Computed values

monoclinic Ge3Mo2 in C2/m, neutral Ge vacancy (VGe) (site 3 of 3), 30-atom cell, Mo-rich
functional: hybrid DFT (HSE06)
remark: doubtful: it includes the strain energy of another functional's geometry
defect formation energy: 2.75 eV

KZnSb in P-6m2, neutral K vacancy, 24-atom cell, from the pure elements
functional: hybrid DFT (HSE06)
remark: doubtful: it includes the strain energy of another functional's geometry
defect formation energy: 2.27 eV

orthorhombic CdSeTeZn in I2_12_12_1, neutral Zn vacancy (VZn), 32-atom cell, from the pure elements
functional: DFT-PBEsol
defect formation energy: 2.53 eV

In2Ga3Al3N8 in Cm, neutral N vacancy (site 1 of 8), 32-atom cell, from the pure elements
functional: PET-OMat-S (machine-learned potential)
defect formation energy: 3.11 eV

monoclinic GeLi2S4Sn in Cm, neutral S vacancy (VS) (site 1 of 3), 32-atom cell, from the pure elements
functional: rev-vdW-DF2
remark: doubtful: it includes the strain energy of another functional's geometry
defect formation energy: 1.99 eV

monoclinic AgS2SeY4 in P2/m, neutral Se antisite on the S site (SeS) (site 1 of 2), 32-atom cell, from the pure elements
functional: DFT (r2SCAN)
defect formation energy: 0.54 eV

monoclinic MgO3Zn2 in Pm, neutral Mg vacancy (VMg) (site 2 of 2), 24-atom cell, from the pure elements
functional: r²SCAN+D3(BJ)
defect formation energy: 8.74 eV

Ba2GaAsO in P-1, neutral Ga interstitial, 30-atom cell, from the pure elements
functional: PBEsol+D3(BJ)
remark: doubtful: it includes the strain energy of another functional's geometry
defect formation energy: 0.95 eV

orthorhombic As4GaIn7P4 in Pmm2, neutral In vacancy (VIn) (site 2 of 4), 32-atom cell, from the pure elements
functional: r²SCAN+D4
remark: doubtful
defect formation energy: 3.97 eV

tetragonal AuPd2Zn3 in P4/mmm, neutral Au antisite on the Pd site (AuPd), 24-atom cell, from the pure elements
functional: r²SCAN+SOC
remark: doubtful: it includes the strain energy of another functional's geometry
defect formation energy: 0.72 eV

SnSiO3 in R-3, neutral Li interstitial, 30-atom cell, from the pure elements
functional: MACE-MPA-0 (machine-learned potential)
defect formation energy: -0.70 eV

triclinic As2Ga7InSb6 in P1, neutral Ga vacancy (VGa) (site 1 of 7), 32-atom cell, from the pure elements
functional: SG4
remark: doubtful: it includes the strain energy of another functional's geometry
defect formation energy: 1.96 eV

tetragonal Nb4TaW5 in P4/mmm, neutral W vacancy (VW) (site 1 of 3), 40-atom cell, from the pure elements
functional: DFT (r2SCAN)
defect formation energy: 2.98 eV

monoclinic GeHfO8Ti2 in Pm, neutral H interstitial (H_{i}), 24-atom cell, from the pure elements
functional: PET-OMat-S (machine-learned potential)
defect formation energy: 0.34 eV

cubic La4PoTe3 in Pm-3m, neutral Te vacancy (VTe), 32-atom cell, from the pure elements
functional: PET-MAD-S 1.6 (machine-learned potential)
defect formation energy: 4.16 eV

trigonal Mo3S7TaTe in P3m1, neutral Mo vacancy (VMo) (site 1 of 3), 36-atom cell, from the pure elements
functional: rVV10
defect formation energy: 3.33 eV